Computed values

r2SCAN+rVV10 predicts that a substitutional Mn impurity at the Nb site (Mn_Nb) in Nb₃In in Pm3̄n, no. 223 (1 in 24) has a substitution energy of -0.03 eV.
DFT (LDA) gives a substitutional Cd impurity at the Hg site (Cd_Hg) (site 2 of 3) in Hg₃Zn₂Se₅ in Cm, no. 8 (1 in 9) (remark: doubtful: it includes the strain energy of another functional's geometry) a substitution energy of -0.68 eV.
DFT-r2SCAN gives a substitutional Na impurity at the Li site (Na_Li) (site 1 of 2) in Li₂PbGeCl₆ in R3, no. 146 (1 in 6) a substitution energy of 0.00 eV.
rVV10 predicts that a substitutional In impurity at the Bi site (In_Bi) (next to 3 Bi and 3 Se) in SnBiSe in P3m1, no. 156 (1 in 8) has a substitution energy of 0.40 eV.
DFT-PBEsol gives a substitutional Hf impurity at the Zr site (Hf_Zr) in ZrIrIn₅ in P4/mmm, no. 123 (1 in 4) a substitution energy of 0.65 eV.
r2SCAN+rVV10 gives a substitutional Ir impurity at the Pt site (Ir_Pt) in PtPd₆Au in P4/mmm, no. 123 (1 in 4) a substitution energy of 0.57 eV.
optB88-vdW gives Br substituting for Se (site 2 of 4) in HfSnS2Se2 in P3m1 (1 in 16) (remark: doubtful: it includes the strain energy of another functional's geometry) a substitution energy of -0.72 eV.
DFT-HSE06 predicts that a substitutional Cl impurity at the S site (Cl_S) (next to 2 Hg and 2 Zn) in HgZn₅S₃Se₃ in Pm, no. 6 (1 in 6) (remark: doubtful: it includes the strain energy of another functional's geometry) has a substitution energy of 1.07 eV.
rMS-RPBEl gives a substitutional P impurity at the C site (P_C) in Nb₃Mo₃CN₅ in P3m1, no. 156 (1 in 4) (remark: doubtful: it includes the strain energy of another functional's geometry) a substitution energy of 2.28 eV.
MS-PBEl gives In substituting for Pd (site 4 of 5) in TaFePd14 in P4/mmm (1 in 28) (remark: doubtful: it includes the strain energy of another functional's geometry) a substitution energy of -0.52 eV.
PET-MAD-S 1.6 (machine-learned potential) gives a substitutional Sn impurity at the Ge site (Sn_Ge) in MgYGe in I4/mmm, no. 139 (1 in 10) a substitution energy of 0.36 eV.
DFT-r2SCAN gives a substitutional P impurity at the Mg site (P_Mg) in calcium titanate-type MgAl₂O₄ (1 in 10) a substitution energy of 7.08 eV.
r2SCAN+SOC predicts that a substitutional P impurity at the N site (P_N) in ZrWN in P4/nmm, no. 129 (1 in 8) has a substitution energy of 1.78 eV.
DFT (LDA) predicts that a substitutional Ti impurity at the Cu site (Ti_Cu) in Cu₃AsS₄ in P4̄3m, no. 215 (1 in 12) (remark: doubtful: it includes the strain energy of another functional's geometry) has a substitution energy of -2.10 eV.
optPBE-vdW gives a substitutional Mo impurity at the Ti site (Mo_Ti) in L12 TiAl₃ in Pm3̄m, no. 221 (1 in 8) (remark: doubtful) a substitution energy of 1.19 eV.
DFT-r2SCAN gives Cr substituting for W in Nb5WC3 in P3m1 (1 in 4) a substitution energy of 0.69 eV.
DFT-HSE06 predicts that a substitutional Al impurity at the Zn site (Al_Zn) in AgZn₂MnS₄ in I4̄2m, no. 121 (1 in 8) has a substitution energy of -2.11 eV.
DFT-PBEsol gives a substitutional Mo impurity at the Hf site (Mo_Hf) (4-fold site) in Hf₂Ti₆C₅ in Cm, no. 8 (1 in 4) a substitution energy of 0.48 eV.
DFT-PBEsol predicts that As substituting for P in Ti4P3 in I-43d (1 in 12) has a substitution energy of 0.75 eV.
PET-OMat-S (machine-learned potential) predicts that a substitutional Ag impurity at the Rh site (Ag_Rh) (site 2 of 5) in MoFeRh₁₄ in P4/mmm, no. 123 (1 in 28) has a substitution energy of 0.41 eV.
DFT-r2SCAN predicts that Pd substituting for Cu (site 2 of 5) in SrZrCu10 in Pmmm (1 in 20) has a substitution energy of -0.97 eV.
DFT (LDA) predicts that a substitutional Ge impurity at the N site (Ge_N) (site 5 of 6) in BaN₆ in P2₁/m, no. 11 (1 in 48) (remark: doubtful: it includes the strain energy of another functional's geometry) has a substitution energy of 4.68 eV.
DFT-HSE06 predicts that substitutional Se (Se_C) in C in Fd3̄m, no. 227 (1 in 54) (remark: doubtful: it includes the strain energy of another functional's geometry) has a substitution energy of 15.55 eV.
DFT-PBEsol gives a substitutional Cr impurity at the Mn site (Cr_Mn) in Mn₂Ga₅ in P4/mbm, no. 127 (1 in 12) a substitution energy of 0.29 eV.
BEEF-vdW predicts that a substitutional As impurity at the S site (As_S) (4-fold site) in YCuS₂ in Pnma, no. 62 (1 in 16) (remark: doubtful: it includes the strain energy of another functional's geometry) has a substitution energy of 2.98 eV.
optPBE-vdW predicts that Sn substituting for In in TlSe-type InGaTe2 in I4/mcm (1 in 8) (remark: doubtful: it includes the strain energy of another functional's geometry) has a substitution energy of 0.68 eV.
rVV10 gives a substitutional Zr impurity at the Ta site (Zr_Ta) (site 1 of 2) in MnTa₂S₄Se₂ in P3m1, no. 156 (1 in 8) (remark: not the ground state) a substitution energy of -0.73 eV.
DFT-PBEsol predicts that Ta substituting for V (site 2 of 3) in V3SnO8 in P2 (1 in 6) has a substitution energy of -1.49 eV.
DFT-PBEsol predicts that N substituting for O (5-fold site) in CsIO3 in Pmn21 (1 in 18) (remark: doubtful: it relaxed to a cell whose proportions differ from the given one's by over 8%) has a substitution energy of 4.90 eV.
DFT-r2SCAN predicts that a substitutional Hg impurity at the In site (Hg_In) in Cs₂RbInI₄ in P2/m, no. 10 (1 in 4) has a substitution energy of 1.33 eV.
PET-OMat-S (machine-learned potential) predicts that Se substituting for Te in Ag2CdSnTe4 in I-42m (1 in 16) has a substitution energy of -0.17 eV.
DFT (LDA) gives C substituting for Si in Zn2SiO4 in I-42d (1 in 8) (remark: doubtful: it includes the strain energy of another functional's geometry) a substitution energy of 5.35 eV.